{"formula": "ZnHgSe2", "sg": "I-42d", "case": "(110) surface plane, 8.3 Å thick film", "xc": "N12-SX", "computed E_g (direct) [eV]": 1.936}
{"formula": "SnGe8Si", "sg": "R3m", "case": "point defect C_Ge (site 4 of 8), sublattice concentration 1/24", "xc": "r²SCAN+SOC", "electronic density of states near the Fermi level (within about 0.4 eV) [states/eV per atom]": 0.066}
{"formula": "CoCdOS", "sg": "P4/nmm", "case": "(100) surface plane, 11.2 Å thick film", "xc": "CHGNet 0.3.0 (machine-learned potential)", "surface energy [J/m2]": 0.3}
{"formula": "Ni6PdFe2", "sg": "C2/m", "case": "(001) surface plane, 14.3 Å thick film", "xc": "DFT-r2SCAN", "remark": "doubtful: it includes the strain energy of another functional's geometry", "surface energy [J/m2]": 2.7}
{"formula": "YNi4As2", "sg": "P42/mnm", "case": "(001) surface, 5.6 Å film", "xc": "DFT (LDA)", "electronic density of states near the Fermi level (within about 0.2 eV) [states/eV per atom]": 0.948}
{"formula": "CoTa5", "sg": "C2/m", "case": "(100) surface plane, 4.8 Å thick film", "xc": "DFT-r2SCAN", "remark": "doubtful: it includes the strain energy of another functional's geometry", "surface energy [J/m2]": 2.9}
{"formula": "PdCs2H4", "sg": "I4/mmm", "xc": "DFT-PBEsol", "V/N [Å³ per atom]": 24}
{"formula": "In7CdP4As3Sb", "sg": "P1", "case": "intermediate defect pair", "xc": "WC", "computed HOMO-LUMO gap [eV]": 0.000}
{"formula": "Rh2KP2", "sg": "I4/mmm", "case": "(100) surface plane, 7.8 Å thick film", "xc": "MS-B86bl", "work function Φ [eV]": 4.1}
{"formula": "Ru5Nb2Ti3", "sg": "P2/m", "xc": "DFT-PBEsol", "compression modulus [GPa]": 243}
{"formula": "Li4Ge2S3O3", "sg": "P1", "xc": "DFT-r2SCAN", "V/N [Å³ per atom]": 15}
{"formula": "CuAg4", "sg": "P4/mmm", "case": "(101) surface plane, 8.4 Å thick film", "xc": "DFT (LDA)", "electronic density of states near the Fermi level (within about 0.2 eV) [states/eV per atom]": 0.332}
{"formula": "SnPbS3", "sg": "Pnma", "case": "point defect Bi_Sn, sublattice concentration 1/8", "xc": "DFT (LDA)", "remark": "doubtful", "total spin magnetic moment of the cell [μB]": 0.095, "maximum atom-resolved spin moment [μB]": 0.004}
{"formula": "Pt2Ti2Se7Te", "sg": "Pm", "case": "neutral point defect v_Se (site 6 of 7), supercell size: 24 atoms", "xc": "DFT-HSE06", "electronic density of states near the Fermi level (within about 0.4 eV) [states/eV per atom]": 0.247}
{"formula": "GaInSc2N4", "sg": "R3m", "case": "point defect Hg_In, sublattice concentration 1/4", "xc": "DFT-r2SCAN", "a-axis length [Å]": 3.179, "cell parameter along the c axis [Å]": 30.93, "mean distance between the dopant and its 6 nearest neighbours [Å]": 2.378, "lattice volume change on a per-atom basis [%]": 0.802}
{"formula": "Al9Cu4Ni2", "sg": "P-3m1", "case": "point defect Ag_Ni, sublattice concentration 1/6", "xc": "DFT-r2SCAN", "energy of substitution [eV]": 2.2}
{"formula": "MnPd4", "sg": "I4/m", "case": "(001) surface, 5.9 Å film", "xc": "DFT-HSE06", "remark": "not the ground state; doubtful: it includes the strain energy of another functional's geometry", "surface energy [J/m2]": 1.5}
{"formula": "Mg3V2O8 (magnesium orthovanadate)", "sg": "Cmce", "case": "point defect W_V, sublattice concentration 1/4", "xc": "AM05+U", "total spin magnetic moment of the cell [μB]": 1, "maximum atom-resolved spin moment [μB]": 0.966}
{"formula": "SnPb4S3Se2", "sg": "Imm2", "case": "point defect Bi_Pb (site 4 of 4), sublattice concentration 1/12", "xc": "MS1", "remark": "doubtful: it includes the strain energy of another functional's geometry", "energy of substitution [eV]": 1.0}
{"formula": "InAgYCa", "sg": "F-43m", "case": "neutral point defect Y_Ca, supercell size: 32 atoms", "xc": "SCAN+rVV10", "electronic density of states near the Fermi level (within about 0.4 eV) [states/eV per atom]": 0.500}
{"formula": "Hf2NbB6", "sg": "P6/mmm", "xc": "BLYP", "electronic density of states near the Fermi level (within about 0.4 eV) [states/eV per atom]": 0.246}
{"formula": "Bi3SbGa2Te9", "sg": "Cm", "case": "2D sheet, 1 layer thick", "xc": "DFT-HSE06", "remark": "doubtful", "EA [eV]": 4.5}
{"formula": "In2Ge2O7", "sg": "Fd-3m", "case": "P substituting for In, 1 in 8", "xc": "DFT-HSE06", "computed maximum bandgap in the neighbourhood of the Fermi energy [eV]": 2.455, "computed HOMO-LUMO gap [eV]": 2.455, "measured": "undoped In2Ge2O7 (C2/m): band gap = 4.43 eV"}
{"formula": "Al6SbPAs4", "sg": "Cm", "xc": "PBEsol+D3", "hole eff. mass (directional harmonic avg.) [m_0]": 0.244}
{"formula": "AgCl", "case": "(001) film, about 8 Å thick, with Na for the outermost Ag", "xc": "DFT-HSE06", "computed E_g (direct) [eV]": 5.166}
{"formula": "SnBe2GeP4", "sg": "I-4", "xc": "DFT-r2SCAN", "hole eff. mass (directional harmonic avg.) [m_0]": 0.252, "shear modulus (VRH average) [GPa]": 61.41, "VRH Young's modulus [GPa]": 148.5, "elastic stiffness constant C11 [GPa]": 145.5, "elastic stiffness constant C12 [GPa]": 55.31, "elastic stiffness constant C13 [GPa]": 54.29}
{"formula": "Hg5CdTe6", "sg": "P3m1", "xc": "PBEsol+D3", "computed HOMO-LUMO gap [eV]": 0.000}
{"formula": "Ga5In3Te4Se4", "sg": "Pm", "case": "point defect P_Se (site 4 of 4), sublattice concentration 1/8", "xc": "r²SCAN+D3(BJ)", "energy of substitution [eV]": 1.5}
{"formula": "MgZn2Se3", "sg": "I-4m2", "case": "neutral Mg vacancy, 30-atom cell, from the pure elements", "xc": "DFT-PBEsol", "ΔE_f [eV]": 4.5}
{"formula": "WMo4Al2", "sg": "R3m", "xc": "HSEsol", "V/N [Å³ per atom]": 15}
{"formula": "MnUBa2S2O4", "sg": "I4/mmm", "xc": "DFT-PBEsol", "V/N [Å³ per atom]": 19}
{"formula": "CoGaSn", "sg": "F-43m", "case": "Zn substituting for Ga, 1 in 8", "xc": "revTPSS", "electronic density of states near the Fermi level (within about 0.4 eV) [states/eV per atom]": 0.692}